Calculated properties

At the r²SCAN+SOC level, substitutional K on the Cs site (KCs) in tetragonal AgCsCl$_3$ in I4/mmm, no. 139 (sublattice concentration 1/6) (remark: doubtful: it includes the strain energy of another functional's geometry) shows a substitutional energy of 0.4 eV.
According to LDA, a (101) film of Ru$_2$BaAs$_2$ (thickness: approx. 8 Å, indexing: ordered cell, substitution: Sb for outermost As) has a workfunction of 4.6 eV.
At the GGA-PBEsol level, monoclinic CdMgCa$_2$Sr$_2$P$_4$ in Cm, no. 8 (remark: doubtful) shows a static dielectric constant ε$_0$ of 17.
At the PET-OMat-S (machine-learned potential) level, a sheet of monoclinic Sn$_3$V$_2$S$_{10}$ in C2/m, no. 12 (1 monolayer) (remark: doubtful: it includes the strain energy of another functional's geometry) shows a heat of formation of -0.5 eV/atom.
At the HSE level, the (100) surface of CaZn3Al in I4mm (8.3 Å film) shows a workfunction of 3.8 eV.
According to BEEF-vdW, tetragonal CuPd$_2$Zr in I4/mmm, no. 139 has a D(E) averaged from about 0.2 eV below to about 0.2 eV above E$_F$ of 0.408 states/eV per atom and a mean carrier speed at the Fermi energy of 5.057 10⁵ m/s.
At the TM level, neutral In on the Ga site (InGa) (site 1 of 2) in orthorhombic Ga$_4$Cu$_3$InO$_8$ in Pmm2, no. 25 (32-atom supercell, elemental reference states) (remark: doubtful: it includes the strain energy of another functional's geometry) shows an E$_{form}$ of 1.6 eV.
At the r²SCAN+D3(BJ) level, the (11$\bar{2}$0) facet of hexagonal Zr$_4$GeC$_2$As in P$\bar{6}$m2, no. 187 (slab thickness = 8.4 Å) shows a surface formation energy of 2.3 J m⁻².